DFT results

Compound, Space group, System, measured, Theory, Remark, Result
In₂Sb₂Se₃Te₃, "Imm2, #44", -, -, DFT-PBE, -, calculated VBM–CBM gap 0.00 eV
ordered AlSe₀.₅S₀.₅, "R3m, #160", "two-dimensional crystal, 4-layer-thick film", -, DFT (LDA), doubtful, conduction band minimum below the vacuum level 4.38 eV
intermetallic CoCu₃Al₂, "R3̄m, #166", "(112̄0) facet, 5.8 Å thick", -, DFT-PBE, doubtful, DOS spin polarization near EF -51.62 %
B2 FeRh, Pm-3m, -, "saturation moment per atom 1.85 μB (CsCl-type, polycrystal, 52.0 at.% Rh; high-temperature ferromagnetic phase, extrapolated to 0 K, magnetization)", DFT-PBE, -, net magnetization 2.11 μB/atom
ScZr3Si4, Imm2, "(100) surface, 3.8 Å film", -, DFT-PBE, -, surface energy γ 2.17 J m⁻²
intermetallic RuIr, "C2/m, #12", "(100) facet, 17.5 Å thick", -, DFT-r2SCAN, doubtful: it includes the strain energy of another functional's geometry, surface energy γ 2.59 J m⁻²
ThSbTe, P4/nmm, "La substituting for Th, 1 in 8", -, r2SCAN+D3(BJ)-ATM, -, density of states N(E) averaged over approximately EF ± 0.4 eV 0.380 states/eV per atom
platinum palladium silicide Pt₃PdSi₂, "C222, #21", -, -, DFT-PBE, -, lattice parameter along the a axis 5.619 Å; lattice parameter b 6.002 Å; cell length c 5.609 Å